Crystal & Space group & Case & Method & Remark & Result \\
\hline
GaSe, doped with 10^20.5 cm⁻³ P, grown at 500 °C with anion share 1 and 10^0 bar of hydrogen, annealed at 500 °C & - & - & r2SCAN & - & log₁₀ of the valence-band hole concentration in cm⁻³ 20.07; dopant chemical potential relative to saturation 0.517 eV \\
RhB₃S₃ & Cm & (111̄) surface plane & r²SCAN & may be polar & surface energy σ 1.0 J m⁻² \\